First-principles data

| crystal | system | functional | remark | change in electron Schottky barrier height on polarization reversal (P away from minus toward the electrode) [eV] |
|---|---|---|---|---|
| MFM capacitor at V = 0 (film: Pca21 Hf$_{0.5}$Zr$_{0.5}$O$_2$ (001), both electrodes: Mo (110)) | 8 cation planes thick, ordered alloy, bcc Mo strained to fit the film, abrupt single-domain model, polarization counted from cubic fluorite, with 1/2 O added and 1/2 H added for each outermost cation at its top interface, at the top electrode | TASK on r²SCAN+rVV10 geometries | the same calculation in r2SCAN+rVV10 missed its lab check; includes any change in the interface's bonding | 0.40 |
| wurtzite Al$_{0.75}$Sc$_{0.25}$N(0001) sandwiched between short-circuited Hf(0001) electrodes | single-domain film 8 cation planes thick, less abundant cation ordered in zigzag chains, hexagonal close-packed hafnium strained to match the film | PBEsol on r²SCAN+rVV10 geometries | the same calculation in r2SCAN+rVV10 missed its lab check; an interface reacted; includes any change in the interface's bonding | -0.71 |
| MFM capacitor at V = 0 (film: Pca21 Hf$_{0.5}$Zr$_{0.5}$O$_2$ (111), both electrodes: Ru (0001)) | 6 cation planes thick, ordered alloy, hcp Ru strained to fit the film, abrupt single-domain model, polarization counted from cubic fluorite, with 1/2 O removed and 1/2 N added for each outermost cation at its top interface, at the top electrode | TASK on r²SCAN+rVV10 geometries | the same calculation in r2SCAN+rVV10 missed its lab check; includes any change in the interface's bonding | 0.06 |